Calculated properties

- Zr3VN4 [P4/mmm], Ta substituting for V, 1 in 4: DFT (PBE) a-axis length 4.530 angstrom, c lattice constant 4.531 angstrom, ⟨d⟩ from the doped site to its 6 NNs 2.260 angstrom, atomic volume change ΔΩ/Ω_0 0.432 %
- BaSrHfTiO6 [Pmm2]: DFT (PBE) effective mass of electrons 0.70 m₀
- NbTe4W [P-6m2], neutral tellurium on the niobium site, 24-atom cell: DFT (r2SCAN) density of electronic states g(E) within roughly 0.4 eV on either side of the Fermi level 0.376 states/eV per atom
- BiK2O6Sb [R3]: PBEsol+D3 isotropic aggregate V_S 2.324 km/s, Debye characteristic temperature from elastic data 304.4 K